Computed values

| Crystal | Case | Method | Remark | Eth (thermochemical, 0 K) [eV] |
|---|---|---|---|---|
| gas-phase dissociative electron attachment e⁻ + SiHMe2 → SiMe2 + H⁻ | - | CCSD(T)//ωB97X-D3(BJ) | not checked against measurements | 2.06 |
| the gas-phase dissociative ionization e⁻ + NbOBr2 → NbBr2⁺ + O + 2 e⁻ | - | CCSD(T)//ωB97X-D3(BJ) | not checked against measurements; some of this molecule's thresholds have a large triples correction | 15.44 |
| gas-phase ion-pair formation e⁻ + i-C4H10 → iBu⁺ (rearranged) + H⁻ + e⁻ | parent molecule: isobutane | r2SCAN-D4//ωB97X-D3(BJ) | not checked against measurements | 9.88 |
| gas-phase EI fragmentation pathway AsH2(NCO) + e⁻ → [AsH2]⁺ + NCO + 2e⁻ | - | CCSD(T)//ωB97X-D3(BJ) | not checked against measurements | 12.52 |
| gas-phase dissociative ionization e⁻ + Al(C5Me5)Me2 → Al(C5Me5)Me + CH3⁺ + 2 e⁻ | - | PBE0-D3(BJ)//ωB97X-D3(BJ) | not checked against measurements | 13.13 |
| gas-phase dissociative ionization e⁻ + WO2Me → WO2⁺ + CH3 + 2 e⁻ | - | B2GP-PLYP-D3(BJ)//ωB97X-D3(BJ) | not checked against measurements | 11.98 |
| Cl⁻ formation from gaseous MoOCl(OH) by electron-induced ion-pair dissociation, leaving MoO(OH)⁺ | - | CCSD(T)//ωB97X-D3(BJ) | not checked against measurements; some of this molecule's thresholds have a large triples correction | 8.74 |
| dissociative electron capture by gaseous TiCl3(NSi2H6) to give TiCl2(NSi2H6)⁻ and atomic chlorine | - | PBE0-D3(BJ)//ωB97X-D3(BJ) | not checked against measurements | 2.21 |
| Cl⁻ formation from gaseous SnCl2(C2H4) by electron-induced ion-pair dissociation, leaving SnCl(C2H4)⁺ | - | ωB97M-V//ωB97X-D3(BJ) | not checked against measurements | 6.93 |
| gas-phase dissociative electron attachment e⁻ + Zn(NHtBu) → Zn + NHtBu⁻ | - | ωB97M-V//ωB97X-D3(BJ) | not checked against measurements | 0.00 |
| gas-phase dissociative ionization e⁻ + SnEt2Cl → SnEtCl⁺ + C2H5 + 2 e⁻ | - | r2SCAN-D4//ωB97X-D3(BJ) | not checked against measurements | 9.08 |
| the gas-phase dissociative electron attachment e⁻ + SnH2F → SnH2 + F⁻ | - | r2SCAN-D4//ωB97X-D3(BJ) | not checked against measurements | 0.78 |
| TaCl4 + Cl⁺ + 2e⁻ channel in the electron ionization of gas-phase TaCl5 | - | CCSD(T)//ωB97X-D3(BJ) | not checked against measurements | 16.50 |
| ZrCl3 + Cl⁺ + 2e⁻ channel in the electron ionization of gas-phase ZrCl4 | - | CCSD(T)//ωB97X-D3(BJ) | not checked against measurements | 17.78 |
| gas-phase dissociative electron attachment e⁻ + W(NtBu)(NMe2)2 → W(NtBu)(NMe2)⁻ + NMe2 | - | r2SCAN-D4//ωB97X-D3(BJ) | not checked against measurements; a ground state's spin is unsure | 3.05 |
| gas-phase EI fragmentation pathway WF3(OH) + e⁻ → [WF3]⁺ + OH + 2e⁻ | - | B2GP-PLYP-D3(BJ)//ωB97X-D3(BJ) | not checked against measurements; a ground state's spin is unsure | 13.08 |
| gas-phase dissociative electron attachment e⁻ + BH2(OtBu) → BH2 + OtBu⁻ | - | B2GP-PLYP-D3(BJ)//ωB97X-D3(BJ) | not checked against measurements | 4.17 |
| the gas-phase dissociative electron attachment e⁻ + S(OH)2 → S(OH) + OH⁻ | - | CCSD(T)//ωB97X-D3(BJ) | not checked against measurements | 1.34 |
| gas-phase dissociative electron attachment e⁻ + Hf(OiPr)4 → Hf(OiPr)3 + OiPr⁻ | - | PBE0-D3(BJ)//ωB97X-D3(BJ) | not checked against measurements | 3.38 |
| gas-phase EI fragmentation pathway ZnH(SH) + e⁻ → [ZnH]⁺ + SH + 2e⁻ | - | PBE0-D3(BJ)//ωB97X-D3(BJ) | not checked against measurements | 11.53 |
| loss of Cl⁻ from TiCl(NH3) on gas-phase electron attachment to leave neutral Ti(NH3) | - | ωB97M-V//ωB97X-D3(BJ) | not checked against measurements; a ground state's spin is unsure | 1.15 |
| MnH⁺ + H + 2e⁻ channel in electron ionization of gaseous MnH2 | - | PBE0-D3(BJ)//ωB97X-D3(BJ) | not checked against measurements | 9.90 |
| gas-phase reaction e + MoH(CO)3 → CO⁺ + MoH(CO)2 + 2e | - | B2GP-PLYP-D3(BJ)//ωB97X-D3(BJ) | not checked against measurements | 15.57 |
| the gas-phase dissociative electron attachment e⁻ + GaHCl2 → GaHCl⁻ + Cl | - | PBE0-D3(BJ)//ωB97X-D3(BJ) | not checked against measurements | 2.39 |
| F⁻ formation from gaseous TaF5(OH2) by electron-induced ion-pair dissociation, leaving TaF4(OH2)⁺ | - | PBE0-D3(BJ)//ωB97X-D3(BJ) | not checked against measurements | 9.46 |
| the gas-phase dissociative ionization e⁻ + AlH2(OSiH3) → AlH(OSiH3)⁺ + H + 2 e⁻ | - | ωB97M-V//ωB97X-D3(BJ) | not checked against measurements | 10.51 |
| dissociative electron capture by gaseous InI3 to give InI2⁻ and atomic iodine | - | ωB97M-V//ωB97X-D3(BJ) | not checked against measurements | -0.79 |
| gas-phase dissociative ionization e⁻ + SnH2Ph → SnHPh⁺ + H + 2 e⁻ | - | PBE0-D3(BJ)//ωB97X-D3(BJ) | not checked against measurements | 9.64 |
| process e⁻ + WCl(NH2) → WCl + NH2⁻ (dissociative attachment, gas phase) | - | B2GP-PLYP-D3(BJ)//ωB97X-D3(BJ) | not checked against measurements; a ground state's spin is unsure | 3.61 |
| dissociative ionization of gaseous GeH by electron impact to give Ge + H⁺ + 2 e⁻ | - | r2SCAN-D4//ωB97X-D3(BJ) | not checked against measurements; an atom's spin-orbit lowering may be too small | 16.41 |
| gas-phase reaction e + RuH2(CO) → CO⁺ + RuH2 + 2e | - | ωB97M-V//ωB97X-D3(BJ) | not checked against measurements | 16.41 |
| gas-phase dissociative electron attachment e⁻ + CuCp → Cu + Cp⁻ | - | PBE0-D3(BJ)//ωB97X-D3(BJ) | not checked against measurements | 0.41 |